Calculated properties

## gaseous GeH3Me, name: methylgermane
binary-encounter-Bethe (BEB) theory on Hartree-Fock orbitals with an ωB97M-V threshold results
remark: this method missed its lab check
peak electron-impact total ionization cross section (TICS): 7.57 Å²

## gaseous SbO2F, name: fluorodioxoantimony
binary-encounter-Bethe (BEB) theory on G0W0 levels//ωB97X-D3(BJ) results
remark: this method missed its lab check
peak electron-impact total ionization cross section (TICS): 7.87 Å²

## gaseous SnClI3, name: chlorotriiodotin
binary-encounter-Bethe (BEB) theory on Hartree-Fock orbitals with an ωB97M-V threshold results
remark: this method missed its lab check
peak electron-impact total ionization cross section (TICS): 21.1 Å²

## gaseous InF(NH2), name: amidofluoroindium
binary-encounter-Bethe (BEB) theory on Hartree-Fock orbitals with an ωB97M-V threshold results
remark: this method missed its lab check
peak electron-impact total ionization cross section (TICS): 7.27 Å²

## gaseous Nb(O)H, name: hydridooxoniobium
binary-encounter-Bethe (BEB) theory on G0W0 levels//ωB97X-D3(BJ) results
remark: not checked against measurements
peak electron-impact total ionization cross section (TICS): 8.01 Å²
electron energy E$_{max}$ at peak ionization cross section: 70 eV

## gaseous Al(NCO)3, name: tris(isocyanato)aluminium
binary-encounter-Bethe (BEB) theory on Hartree-Fock orbitals with an ωB97M-V threshold results
remark: this method missed its lab check
peak electron-impact total ionization cross section (TICS): 13.7 Å²

## gaseous CoMe(CO)2, name: dicarbonyl(methyl)cobalt
binary-encounter-Bethe (BEB) theory on G0W0 levels//ωB97X-D3(BJ) results
remark: not checked against measurements
peak electron-impact total ionization cross section (TICS): 13.4 Å²
electron energy E$_{max}$ at peak ionization cross section: 92 eV

## gaseous SnMe(OH)3, name: trihydroxo(methyl)tin
binary-encounter-Bethe (BEB) theory on G0W0 levels//ωB97X-D3(BJ) results
remark: this method missed its lab check
peak electron-impact total ionization cross section (TICS): 12.6 Å²